First-principles data

formula & space group & case & theory & computed VBM–CBM gap [eV] \\
\hline
Cs$_{2}$TlAs & Amm2 & (010)-oriented surface, 5.6 Å thick & DFT-PBEsol & 0.62 \\
TiIrCuAl & F$\bar{4}$3m & - & rMS-RPBEl & 0.00 \\